Calculated properties

Task: estimate the DFT-r2SCAN result for an O atom (bonded to 2 Ga and 1 Zn; 2.42 Å from the defect) (the lower in shift of 2 such) at interstitial H (charge -1; as a hydroxyl; nearest metals Ga at 2.5 Å, Zn at 2.6 Å, Ga at 2.7 Å, Zn at 2.8 Å and Ga at 3.0 Å) in amorphous oxide of Ga and Zn in the atomic ratio 5:1 (remark: not checked against measurements; a learned potential made the glass; metals trap two of the electrons; without the cell's charged background, about 0.2 eV higher per unit of positive charge; with the core hole its sign may differ).
Answer: initial-state O 1s binding-energy shift (relative to its element's mean in the defect-free film) -0.32 eV and initial-state O 1s binding-energy shift (relative to the same atom without the defect) -0.15 eV

Q: What does RPBE//rev-vdW-DF2 give for Al(C2H5)_ads → Al_ads + C2H5_ads on Al/Ru-terminated RuAl(110) (remark: this method puts whole depositions too far uphill)?
A: The reaction energy (each species adsorbed separately) is 0.71 eV.

Q: What does DFT-r2SCAN give for germanium at the nitrogen position (Ge_N) in Nb4N3 (I4/mmm) (energetically preferred site among the inequivalent ones) (remark: not checked against measurements)?
A: The solution energy (against bulk Ge and N2) is 5.97 eV.

Q: What does DFT-PBEsol give for nitrogen at the selenium position (N_Se) in 2H-WSe2 (2H polytype, at the measured lattice, charge 0, C3v symmetry, local vibrational mode: the 2nd highest of 3, 2-fold degenerate)?
A: The harmonic wavenumber is 583 cm-1.

Task: estimate the PBEsol ΔSCF on r²SCAN+rVV10 geometries result for a surface Si atom (bonded to F and 2 Si, and to O of the adsorbate; 1.4 Å below the adsorbate-free surface's top heavy atom) beside reacted CO2 (inserted into a surface Si-Si bond) on Si(100)-(2×1), with one F on each dimer atom (coverage 0.85 per nm²) (remark: other products may be lower).
Answer: core-level Si 2p3/2 binding energy (from the vacuum level of the adsorbate-free surface, calibrated to one measured line) 107.47 eV and core-level Si 2p3/2 binding-energy shift (relative to the substrate's own line) 1.84 eV

Q: What does DFT (LDA) give for SnSSe on ZrSe2 with the Se plane at the interface (Se-Sn-S upward), sliding from AbC AbC to AbC BcA stacking (sites labeled bottom to top, uppercase for anions and lowercase for cations, strained to the same lattice parameter) (remark: not checked against measurements; rough, as the gap is nearly or fully closed; the LDA lacks long-range dispersion)?
A: The interlayer binding energy (in AbC AbC stacking) is 14.06 meV/Å².

Task: estimate the DFT-HSE06 result for interstitial N in zinc-blende BP (F-43m) (charge -1) (remark: from a small supercell, whose images affect the defect strongly; rough, as an atom is too loosely held to be harmonic).
Answer: stretching force constant between N and B (the nearest B) 33.2 eV/Å², stretching force constant between N and P (the nearest P) 39.8 eV/Å², stretching force constant between N and P (the 2nd nearest P) 0.6 eV/Å² and stretching force constant between N and B (the 2nd nearest B) 2.9 eV/Å²

Task: estimate the DFT-PBEsol result for the band of the rock of CH3 bonded to C (mixed with the twist of CH2 bonded to C and S; rock of CH2 bonded to C and S; one mode per cell) at the reacting site after the step OH* + EtSH → SEt* + H2O on OH-covered monoclinic HfO2(-111) (2.3 terminal OH nm⁻², 2.3 bridging OH nm⁻²) (simulation cell of 1.3 nm²) (remark: such values missed their lab check in r2SCAN+rVV10; the product may have lower forms).
Answer: harmonic wavenumber 993 cm-1

Task: estimate the HSE06 on r²SCAN geometries result for rhodium interstitial in amorphous SiBCN with 8% hydrogen (in charge state 0, mean value across supercells) (remark: not checked against measurements; the glass is a bond-switching model; the guest binds to a flaw of the glass in some cells; charge or spin leaves the guest in some cells; may be too low, as a lower state was found).
Answer: barrier to migrate 10 Å from its lowest site 2.58 eV

Task: estimate the r²SCAN with a full core hole result for an O atom (neighbours In at 2.03 Å (which has 5 O), In at 2.05 Å (5 O), In at 2.09 Å (6 O)) in amorphous In2O3 (defect-free, quenched sample 5, 1 eV broadening, energy scale calibrated to ZnO's measured peak) (remark: not checked against measurements; a learned potential made the glass).
Answer: peak cross-section of the O K-edge absorption (1st of 3 peaks) 0.91 Mb, peak cross-section of the O K-edge absorption (2nd of 3 peaks) 0.78 Mb and peak cross-section of the O K-edge absorption (3rd of 3 peaks) 0.74 Mb

Task: estimate the r²SCAN+rVV10 result for layered hexagonal (held flat) Al0.75Sc0.25N with Si on 6.25% of the cation sites and compensating vacancies on 2.08% of the cation sites (clamped to the wurtzite phase's (0001) plane at +3% biaxial strain, one quasi-random Al32Sc12Si3N48 cell).
Answer: effective coordination number of Al 4.1, mean bond length of Al 1.920 Å, effective coordination number of Sc 4.7, mean bond length of Sc 2.077 Å, effective coordination number of Si 3.5 and mean bond length of Si 1.760 Å

Task: estimate the DFT-r2SCAN result for a Ga atom (bonded to 4 O; 3.81 Å from the defect) at interstitial H (charge +1; as a hydroxyl; nearest metals Ga at 2.4 Å, Zn at 2.7 Å, Ga at 2.8 Å, Zn at 2.8 Å and Ga at 3.4 Å) in amorphous oxide of Ga and Zn in the atomic ratio 1:1 (remark: such values missed their lab check; a learned potential made the glass).
Answer: quadrupole coupling C_Q of ⁷¹Ga -20.2 MHz and field-gradient asymmetry η 0.24